Al2Lu [Fd-3m], interstitial O next to a vacancy of Al
functional: r²SCAN
remark: not checked against measurements
formation energy relative to the most stable O site in the extreme Al-rich limit, where a native defect has zero formation energy: 1.91 eV
formation energy relative to the most stable O site in the extreme Lu-rich limit, where a native defect has zero formation energy: 0.75 eV
relative formation energy of O (most stable site = 0) at chemical potentials midway between the two limits: 1.33 eV

cubic Al3Zr (zirconium trialuminide) [Pm-3m], O in an interstitial position paired with a vacant Zr site
functional: RPBE
remark: not checked against measurements
formation energy relative to the most stable O site in the extreme Al-rich limit, where a native defect has zero formation energy: 0.00 eV
formation energy relative to the most stable O site in the extreme Zr-rich limit, where a native defect has zero formation energy: 0.70 eV
relative formation energy of O (most stable site = 0) at chemical potentials midway between the two limits: 0.15 eV

trigonal Cu2Al3 [P-3m1], off-center O on the Cu site
functional: GGA-PBEsol
remark: not checked against measurements; a lower pair with a displaced host atom isn't counted
formation energy relative to the most stable O site in the extreme Cu-rich limit, where a native defect has zero formation energy: 0.20 eV

Zr4Al3 [P6/mmm], interstitial O next to a vacancy of Al
functional: RPBE
remark: not checked against measurements; a lower pair with a displaced host atom isn't counted
formation energy relative to the most stable O site in the extreme Zr-rich limit, where a native defect has zero formation energy: 0.44 eV
formation energy relative to the most stable O site in the extreme Al-rich limit, where a native defect has zero formation energy: 2.03 eV
relative formation energy of O (most stable site = 0) at chemical potentials midway between the two limits: 1.23 eV

tetragonal Ta2Si (ditantalum silicide) [I4/mcm], O in an interstitial position paired with a vacant Ta site
functional: r²SCAN
remark: not checked against measurements
formation energy relative to the most stable O site in the extreme Ta-rich limit, where a native defect has zero formation energy: 3.92 eV
formation energy relative to the most stable O site in the extreme Si-rich limit, where a native defect has zero formation energy: 0.97 eV
relative formation energy of O (most stable site = 0) at chemical potentials midway between the two limits: 2.03 eV